First-principles data

DFT-HSE06 run on O vacancy–NH complex near the amorphous SiO₂/amorphous InGaZnO₄ interface (model 2), within non-crystalline InGaZnO₄, 1.3 Å from interface no. 2 (remark: one site in one model; the glass itself may hold the carrier; the passivant doesn't stay bonded at the defect; the defect moves or rebonds away from this site; includes a wider rearrangement of the stack; an unsure charge correction; this method missed its lab check) finished: (+5/0) charge transition level above the a-InGaZnO₄ VBM = 2.15 eV